DFT results

## perovskite-type KTaO3, pseudomorphic (001) layer, equibiaxial strain -2%, crystal symmetry P4mm
r2SCAN+rVV10 results
remark: not checked against measurements
effective coordination number (ECoN) of Ta: 5.7
maximum Ta displacement from the ideal position: 0.12 Å
maximum O displacement from the ideal position: 0.01 Å